First-principles data

Y on Pb's site in PbZrO3 (space group Pbam) (on the 4h site with 8 O neighbours at a mean 2.73 Å) was studied in DFT (r2SCAN), where its yttrium Bader net charge at a total defect charge of +1 equals 2.27 e and its yttrium Bader net charge at a total defect charge of -1 equals 2.25 e.
Within r²SCAN+rVV10, a top Y atom (originally bonded to 5 O) carrying 2 tfac (the surface has 2 H on its O atoms; tfac = trifluoroacetylacetonate) on bare bixbyite Y2O3(111) (1.94 nm² cell) (remark: a state may be metastable) is found to have an atoms-in-molecules (AIM) Bader charge of Y of 2.24 e, a total Bader charge on the ligands of -1.81 e, a Δz of the Y atom (positive outward) of 0.08 Å, a minimum bond length of the Y atom to the surface of 2.15 Å and a remaining surface coordination of the Y atom, ligands excluded of 5.
An Y dopant on an In site in indium aluminum arsenide (In3AlAs4) (space group P-43m) (alloy with ordered site occupancies) was studied in r²SCAN+rVV10, where its yttrium Bader net charge at a total defect charge of 0 equals 1.82 e.
A top Y atom (originally bonded to 8 F) on YF3(010) (1.66 nm² cell) was studied in r²SCAN+rVV10, where its atoms-in-molecules (AIM) Bader charge of Y equals 2.43 e and its minimum bond length of the Y atom to the surface equals 2.22 Å.
An Y dopant on a Ge site in cristobalite-like germanium diselenide (space group I-42d) was studied in r²SCAN+rVV10, where its yttrium Bader net charge at a total defect charge of +1 equals 1.93 e and its yttrium Bader net charge at a total defect charge of -1 equals 1.90 e.
Y on Mo's site in 2H-MoS2 (space group P63/mmc) was studied in r²SCAN+rVV10, where its yttrium Bader net charge at a total defect charge of 0 equals 1.75 e, its yttrium Bader net charge at a total defect charge of -2 equals 1.71 e and its yttrium Bader net charge at a total defect charge of -3 equals 1.69 e.
Within r²SCAN+rVV10, an Y dopant on a B site in h-boron nitride (space group P6_3/mmc) is found to have an yttrium Bader net charge at a total defect charge of 0 of 1.97 e and an yttrium Bader net charge at a total defect charge of -1 of 1.88 e.
Within DFT (r2SCAN), Y on Sc's site in cubic Sc2O3 (space group Ia-3) (on the 24d site with 6 O neighbours at a mean 2.12 Å) is found to have an yttrium Bader net charge at a total defect charge of 0 of 2.19 e.
Within DFT (r2SCAN), Y on Zr's site in HfZrO4 (space group Cmmm) is found to have an yttrium Bader net charge at a total defect charge of -1 of 2.26 e.